We ran PW6B95-D3(BJ)//ωB97X-D3(BJ) on the reactant complex of the gas-phase abstraction Ta((CH3)3CN)(N(CH3)2)3 + OH → Ta((CH3)3CN)(CH3NCH2)(N(CH3)2)2 + H2O (doublet) (remark: not checked against measurements) and found that its enthalpy at 298 K relative to the separated reactants is -210.9 kJ/mol.

We ran r2SCAN-D4//ωB97X-D3(BJ) on the reactant complex of the gas-phase abstraction Cu(P(CH3)3)Cp + NH2 → Cu(P(CH2)(CH3)2)Cp + NH3 (multiplicity: doublet) (remark: not checked against measurements) and found that its enthalpy at 298 K relative to the separated reactants is -99.5 kJ/mol.

We ran r2SCAN-D4//ωB97X-D3(BJ) on the product complex of the gas-phase silylation WH2Cp2 + Si2Cl6 → WH(SiCl3)Cp2 + SiHCl3 (singlet) (remark: not checked against measurements) and found that its enthalpy at 298 K relative to the separated reactants is -89.4 kJ/mol.

We ran PW6B95-D3(BJ)//ωB97X-D3(BJ) on the entrance-channel complex of the gas-phase WHBr4 + AlH3 → WH2Br3 + AlH2Br exchange reaction (multiplicity: doublet) (remark: not checked against measurements; strong spin-orbit coupling is left out) and found that its enthalpy at 298 K relative to the separated reactants is -118.2 kJ/mol.

When the product complex for the gas-phase ligand-exchange reaction Ti(CH3)3Cl + Al(CH3)3 → Ti(CH3)4 + Al(CH3)2Cl (singlet spin state) is calculated with PBE0-D3(BJ)//ωB97X-D3(BJ) (remark: not checked against measurements), the enthalpy at 298 K relative to the separated reactants is -35.1 kJ/mol.